First-principles data

compound & space group & case & method & remark & result \\
\hline
an N dangling bond (backed by two Si) with added H near the interface of nitrided SiO2 on Si0.75Ge0.25(110) strained to Si & - & 0.2 Å into the Si0.75Ge0.25 from interface 2 & r2SCAN & one site in one model; this method missed its lab check & N–H interatomic distance, q = 0 1.016 Å; harmonic N-H stretching-mode wavenumber (q = 0) 3441 1/cm; anharmonic N-H stretch wavenumber, charge state 0 3253 1/cm; harmonic N–D stretching frequency, charge state 0 2514 1/cm; ν_anh(N-D), charge 0 2414 1/cm \\
the aqueous cleavage of the Ti-N bond of Ti(OH)3-NHTi(OH)3 (a cluster model of the oxidised surface of a nitride of Ti) by HBr & - & 3 further explicit waters, etchant at 1 mol/L, its parts already together, a path on which the metal first binds the new group & LC-ωPBE-D3(BJ)/SMD//B3LYP-D4 & this method missed its lab check; the metal has fewer neighbors than in many solids, so may react far more easily than its film; the metal may hold too few waters; ωB97M-V's barriers on metals are below measured ones; forms with a further bridge, which can be much lower, were left out & maximum Gibbs energy rise from the reactants or any minimum to a later transition state at 25 °C 36.5 kJ mol⁻¹; common logarithm of the transition-state theory (TST) rate per bond per second with 1 molar pre-associated etchant at 25 °C 6.4 \\
the aqueous cleavage of the Si-Si bond of Si(OH)3-SiH3 (a cluster model of silicon) by HF & - & 3 further explicit waters, etchant at 1 mol/L, an alternative to the lowest path found, associative path & r2SCAN-D4/SMD//B3LYP-D4 & this method missed its lab check & maximum Gibbs energy rise from the reactants or any minimum to a later transition state at 25 °C 72.9 kJ mol⁻¹ \\
adsorbed C2H4 on Al-terminated RuAl(100) & - & - & rev-vdW-DF2 & this method missed its lab check & adsorption energy E_ads (negative = bound) -0.94 eV; formation energy ΔEf with respect to gaseous CH4 and H2 1.42 eV \\
ZrN & Fm-3m & cleavage on the (100) plane, cut between atomic planes 2.29 Å apart, with Zr and N outermost on both sides & RPBE on rescaled r2SCAN geometries & not checked against measurements & ideal work of separation to form two surfaces relaxed with (1×1) periodicity 2.41 J/m²; unrelaxed work of separation (both surfaces combined) 2.88 J/m²; peak cohesive stress in unrelaxed cleavage, approximated by the stress at r2SCAN's peak-stress opening 25.2 GPa \\
cubic TiN & Fm-3m & surface step with line direction [011] on the (100) plane, unreconstructed, one layer high, from the vicinal (3 -1 1) surface with terraces 4.5 Å wide, lowest-energy edge termination in PBEsol at midway chemical potentials, whose least coordinated atom is N with 3 neighbours, with 0.5 more N atoms per period than the crystal and its terraces would have, for the N atom with 5 neighbours within 2.53 Å & PBEsol & - & outward displacement from the bulk position normal to the vicinal surface -0.04 Å; average bond length change relative to bulk -0.4 % \\
amorphous In-Ga-Zn oxide (In:Ga:Zn = 2:1:2) & - & O atom (bonded to 2 In and 2 Zn at 1.97 to 2.15 Å), defect-free, quenched sample 3 & r2SCAN with semicore states & such values missed their lab check; a learned potential made the glass & C_Q(¹⁷O) -1.63 MHz \\
the reaction BH2OC(CH3)(CHC(CH3)(O))* → acac* + BH2* on Mo(110) & - & acac: acetylacetonate & harmonic transition-state theory on r2SCAN+rVV10//rev-vdW-DF2 & the same calculation in rev-vdW-DF2 missed its lab check on barriers & log10 of the forward rate constant in s⁻¹ at 200 °C 8.8; log10 of the forward rate constant in s⁻¹ at 300 °C 9.7; log10 of the forward rate constant in s⁻¹ at 400 °C 10.3; log₁₀(k_−1/s⁻¹), reverse step, per site with θ = 1 for each reacting adsorbate, T = 300 °C 4.2; log10 of the reactive uptake coefficient per gas-surface collision at T = 300 °C 0.0 \\